Computed values

* Be,O-codoped wurtzite Al0.75Sc0.25N with 4.17% of the cation sites occupied by Be and 4.17% of the anion sites by O, fully relaxed, single Al34Sc12Be2N46O2 SQS: r2SCAN+rVV10 volume per cation 22.31 Å^3, c/a 1.543, mean u parameter 0.3902
* clean (100) surface of TiN, reaction ethanedithiol → C2H5S2* + H* (by S-H scission, with the H going to the surface's N; ethanedithiol = 1,2-ethanedithiol), cell footprint 1.16 nm²: RPBE//r2SCAN+rVV10 (remark: not checked against measurements) adsorbed-product state energy with respect to the isolated reactants -0.14 eV
* 2H-WSe2 (P63/mmc) with Nb on 4.17% of the W sites (6.7×10²⁰ cm⁻³), bulk layered crystal, periodic array of neutral dopants, at the undoped r2SCAN+rVV10 lattice, no spin-orbit coupling: TASK on r2SCAN+rVV10 geometries (remark: the same calculation in HSE06 missed its lab check; the sampled k-points may miss some valleys) hole conductivity effective mass 0.851 m_e, ωp (unscreened) 1.04 eV
* amorphous Al2O3 with 7.2 OH per nm², reaction [C8H17S]* + Mo(CO)6 → [C8H17S]Mo(CO)5* + CO at a full inhibitor layer of 1-octanethiol (bound by OctSH + OH* → C8H17S* + H2O; 4.5 per nm²), 1.11 nm² cell: optB88-vdW//r2SCAN+rVV10 (remark: not checked against measurements; a higher saddle may lie on the way; an unconfirmed saddle; one patch of a glass that a learned potential made; the slab has a lower form) apparent barrier (transition state vs. separated reactants) 1.94 eV, ETS − EIS, with the adsorbed state as initial state (IS) 2.56 eV
* Ge(110), with one H on each top Ge atom: PBEsol ΔSCF on r2SCAN+rVV10 geometries (remark: a 3p hole stands in for the 3d one) vacuum-referenced Ge 3d5/2 XPS binding energy of the interior component at a depth of roughly 4 Å (calibrated to a single measured peak) 33.72 eV
* purple plague (Fm-3m), aluminum-on-gold-site plus gold monovacancy pair: r2SCAN + transition-state theory with r2SCAN vibrations (remark: this method missed its lab check on diffusion in compounds) log10 Dd (Dd in cm²/s, diffusivity of the defect itself, T = 300 °C) -15.7
* amorphous sp²-bonded BN, one H2 molecule, at one cell's bottleneck, in a ring of 7 B and 7 N atoms, centred 1.66 Å from the nearest atom of the undisturbed glass, closest contact H to N 1.98 Å: rev-vdW-DF2 on r2SCAN+rVV10 geometries (remark: not checked against measurements; the glass is a bond-switching model; bonds of the glass change; for the intact gas, which may also react with the glass) percolation barrier for permeation through the glass, measured from the free gas 1.19 eV, diffusion barrier (highest point on the lowest-barrier path through the glass, relative to the lowest-energy site) 1.38 eV
* Cl–Si(100)(2×1) with one Si–Cl bond per dimer atom, Al atom (bonded to 3 Cl, and to Cl of the surface) of intact adsorbed AlCl3, surface coverage 0.85 nm⁻²: HSE06 ΔSCF on r2SCAN+rVV10 geometries (remark: its lab check passed, but had no case like this; its calibration, in a metal, may not carry over) Al 2p3/2 core-level binding energy (CLBE, from the surface's pre-adsorption vacuum level, aligned to one measured peak) 80.40 eV
* polar orthorhombic (Pca21) HfO2 with La on 6.25% of the cation sites and F on 3.12% of the anion sites, stress-free, one quasi-random Hf30La2O62F2 cell, uniform polarization reversal through the tetragonal structure: DFT-LDA (remark: not checked against measurements; the tetragonal structure is distorted) transition-state energy for polarization switching, relative to the initial polar state 63.9 meV per formula unit, energy difference between the reversed and initial states at fixed dopant positions 12.7 meV per formula unit, half the switched polarization along c 50.9 μC/cm2
* N on O's site in amorphous Ga2O3, mean over sites: HISS (remark: a learned potential made the glass; not checked against measurements, and a related check on crystals missed) (+/−) level's depth below the conduction band minimum 2.02 eV, (+/−) level relative to the valence band maximum 2.59 eV
* polar orthorhombic (Pca21) Hf0.5Zr0.5O2 with La on 12.5% of the cation sites, Ge on 6.25% of the cation sites and compensating vacancies on 3.12% of the O sites, stress-free, one quasi-random Hf13Zr13La4Ge2O62 cell: r2SCAN meta-GGA (remark: not checked against measurements) mean high-frequency relative permittivity 4.71
* Sc-doped tetragonal (P42/nmc) ZrO2 with Sc on 6.25% of cation sites and compensating vacancies on 1.56% of O sites, on a (001) polar-phase template at +1% epitaxial strain, in its own energetically favored orientation, one Zr30Sc2O63 quasirandom configuration: DFT-LDA (remark: not checked against measurements) mean high-frequency relative permittivity 5.47
* non-crystalline In-Zn oxide of metal composition In:Zn = 1:1, O atom (bonded to 3 In and 1 Zn; 1.60 Å from the defect) at interstitial H (charge -1; as a hydroxyl; nearest metals Zn at 2.4 Å, Zn at 2.5 Å, In at 2.5 Å, In at 2.6 Å and In at 2.7 Å): HSE06 on r2SCAN geometries (remark: such values missed their lab check; a learned potential made the glass; it may ionize in a larger cell; metals trap two of the electrons, and in HSE06 such forms are almost never as stable as charge +1; includes a lasting rearrangement of the glass) ¹⁷O quadrupole coupling constant (C_Q) 1.57 MHz
* aqueous Si(NH2)(OH)2-OSiH3 + H3PO4 reaction (Si–O cleavage, silicon oxynitride cluster model), with 3 extra explicit water molecules and 1 M etchant, via an associative route: ωB97M-V/SMD//B3LYP-D4 (remark: this method missed its lab check; no saddle was found, so a constrained structure stands in for it) relative Gibbs energy of TS1 (Si-O formation, 25 °C, separated reactants taken as zero) 7.6 kJ/mol
* La3HfBi5 (P6_3/mcm), after r2SCAN structural relaxation: r2SCAN + Boltzmann transport with a constant mean free path (remark: this method missed its lab check; without dispersion, so weakly bound layers or chains may lie too far apart; the bands' parts of the mean Hall coefficient nearly cancel, so unequal scattering could change even its sign; so anisotropic that a polycrystal's value can lie far from the mean) initial slope dρ_H/dB of the ordinary Hall resistivity for B ∥ a at 295 K (negative if electron-like) 13.1 ×10⁻¹⁰ m³/C, normal Hall coefficient at 295 K in a weak magnetic field parallel to c (negative for n-type conduction) -26.0 ×10⁻¹⁰ m³/C, orientationally averaged weak-field ordinary Hall coefficient at 295 K 0.066 ×10⁻¹⁰ m³/C
* gas-phase reaction NbCl5(NHMe2) → NbCl5 + HNMe2: a collision-limit estimate on r2SCAN-D4//PBE0-D3(BJ) (remark: not checked against measurements) common logarithm of an upper bound on the high-pressure-limit rate constant in s⁻¹ at 200 °C 6.7, common logarithm of an upper bound on the high-pressure-limit rate constant in s⁻¹ at 300 °C 8.7, common logarithm of an upper bound on the high-pressure-limit rate constant in s⁻¹ at 400 °C 10.2
* MgO(100) (initially clean) + 5.7 HCl(ads) per nm², removal of one surface atom as H2O(g), simulation cell with a 1.41 nm² cross-section parallel to the surface: rev-vdW-DF2//r2SCAN+rVV10 (remark: not checked against measurements; a rebuilt layer, which a real surface needn't reach; an upper bound) E_removal (easiest site found, any ligands from the surface) 2.12 eV
* gas-phase reaction BMe2(NHtBu) → BMe2 + NHtBu: a collision-limit estimate on ωB97M(2)//PBE0-D3(BJ) (remark: not checked against measurements) common logarithm of an upper bound on the high-pressure-limit rate constant in s⁻¹ at 200 °C -39.7, common logarithm of an upper bound on the high-pressure-limit rate constant in s⁻¹ at 300 °C -29.2, common logarithm of an upper bound on the high-pressure-limit rate constant in s⁻¹ at 400 °C -21.8
* Mo(CO)6 on the wurtzite ZnO(10-10) facet, hydroxylated with 3.0 terminal and 3.0 bridging OH per nm² and carrying 3.0 H2O per nm², not dissociated, surface concentration 0.75E14 cm-2: RPBE-D3//r2SCAN+rVV10 (remark: not checked against measurements) adsorption energy (negative if bound) -0.48 eV
* O3 adsorbed on Ir(111) precovered with 1.2 (MeCp) per nm², 1.61 nm² cell: optB88-vdW//rev-vdW-DF2 (remark: the same calculation in rev-vdW-DF2 missed its lab check on clean surfaces; an adsorbed state may be short-lived; it may split as it lands) adsorption energy E_ads (negative = bound) -3.00 eV
* titanium trialuminide (I4/mmm), O bound to the Al vacancy, energetically most favorable Al site: r2SCAN+rVV10 on rescaled r2SCAN geometries (remark: not checked against measurements) log10 of the vacancy concentration per host atom required to trap 50% of the O at 100 °C -19.0, log10 of the vacancy concentration per host atom required to trap 50% of the O at 400 °C -10.8, log10 of the vacancy concentration per host atom required to trap 50% of the O at 800 °C -7.0
* hydrogen interstitial (H_i) in a-In-Ga-Zn-O with In:Ga:Zn = 1:1:4: HSE06 (relaxed in HSE06) + transition-state theory with r2SCAN prefactors (remark: a learned potential made the glass; the activation energy is too high, to judge by measurements) sample-to-sample standard deviation of the diffusion activation energy, charge +1, 100–400 °C 0.14 eV
* trinickel silicide (Pm-3m), hydrogen hopping between interstitial positions, without tunneling correction: r2SCAN+rVV10 + harmonic transition-state theory on rescaled r2SCAN geometries and vibrations (remark: not checked against measurements) log₁₀[D(100 °C)/(m² s⁻¹)] -24.1, log₁₀[D(400 °C)/(m² s⁻¹)] -15.7, log₁₀[D(800 °C)/(m² s⁻¹)] -11.7, Arrhenius activation energy Ea of diffusion at 400 °C 1.41 eV, base-10 logarithm of the Arrhenius prefactor for diffusion in m²/s at 400 °C -5.1
* the product complex of the gas-phase ligand exchange Cu(acac)2 + SiH2Cl2 → Cu(acac)Cl + SiH2ClOC(CH3)(CHC(CH3)(O)), doublet; acac: acetylacetonate: ωB97X-D3(BJ) relative entropy at 298 K and 1 bar (vs. separated reactants) -167.8 J/(mol K), d(Cu–Cl) of the additional bond between the reactants 2.38 Å, MBO(Cu–Cl) for the additional bond between reactants 1 and 2 0.48, Hirshfeld charge of the first reactant fragment 0.39 e, excess of spin-up over spin-down electrons on the first reactant's atoms 0.87
* the gas-phase dissociative ionization e⁻ + Fe(CO)3(OH2) → Fe(CO)2(OH2)⁺ + CO + 2 e⁻: PBE0-D3(BJ)//ωB97X-D3(BJ) (remark: not checked against measurements) Eth (thermochemical, 0 K) 7.50 eV
* cubic gallium phosphide, antimony substitutional on gallium (Sb_Ga), defect charge of +2: r2SCAN meta-GGA Sb self-force constant (same in all directions) 13.5 eV/Å²
* the aqueous cleavage of the Ge-N bond of Ge(OH)3-NHGe(OH)3 (a cluster model of the oxidised surface of a nitride of Ge) by F⁻, 3 further explicit waters, etchant at 1 mol/L, associative path: r2SCAN-D4/SMD//B3LYP-D4 (remark: this method missed its lab check; the change with temperature is unreliable) log₁₀(k_TST/s⁻¹) per bond (80 °C, [etchant] = 1 M) 6.7
* amorphous In-Ga oxide (In:Ga = 1:1), O atom (neighbours Ga at 1.81 Å (which has 4 O), Ga at 1.89 Å (5 O), In at 2.16 Å (6 O)), defect-free, quenched sample 3, 1 eV broadening, energy scale calibrated to ZnO's measured peak: LAK with a full core hole on r2SCAN geometries (remark: such values missed their lab check; a learned potential made the glass) onset energy of the oxygen K-edge NEXAFS spectrum at the 0.25 Mb level 532.58 eV, O K-edge XAS intensity-weighted average energy (IWAE, 528–548 eV) 538.64 eV, position of the 1st of 2 absorption peaks at the O K edge 535.6 eV, E_peak (O K-edge XAS, 2nd of 2 peaks) 539.5 eV
* methylated amorphous SiO2 (a model of SiOCH), with 2.8 Si-CH3 and 1.4 OH per nm², carrying the product of O-H* + Ru(EtCp)2 → O-Ru(EtCp)* + EtCpH, reaction Ru(EtCp)* + H2 → RuH(EtCp)* + H* (with that H on an atom that held the fragment), cell footprint 1.45 nm²: ωB97M-V//r2SCAN+rVV10 (remark: not checked against measurements; one patch of a glass that a learned potential made; the precursor's own reaction is doubtful; the slab may have a lower form) ETS − EIS, with the adsorbed state as initial state (IS) 1.02 eV, apparent barrier (transition state vs. separated reactants) 0.52 eV, adsorbed-product state energy with respect to the isolated reactants 0.32 eV
* substrate-free 1L 2H-WS2 with one C adatom: rev-vdW-DF2 (remark: the same atoms are lower as another defect; not checked against measurements) binding energy of the free neutral atom to the sheet (positive if bound) 1.85 eV
* acidic Si–O hydrolysis (cluster: Si(CH3)(OH)2-OSiH3, model for: low-k SiCOH, etchant: aq. H3O⁺), with 3 extra explicit water molecules and 1 M etchant, via an associative route: LC-ωPBE-D3(BJ)/SMD//B3LYP-D4 (remark: this method missed its lab check; probably too high, as the hydronium must stay beside the bond) ΔG of the reactant complex vs. separated reactants (25 °C) 32.1 kJ/mol, free energy of activation from the separated reactants to the first transition state at 25 °C (Si–O bond formation with 2 hydrogen transfers) 88.0 kJ/mol, ΔG(separated reactants → intermediate adduct) at 25 °C 87.9 kJ/mol, Gibbs free energy of TS2 (Si–O bond cleavage with H transfer) relative to the separated reactants at 25 °C 88.7 kJ/mol, relative Gibbs energy of the post-reaction complex (25 °C, separated reactants as zero) 45.5 kJ/mol
* Pt3Ga (P4/mbm), r2SCAN structure: LAK average Fermi velocity 4.05 ×10⁵ m/s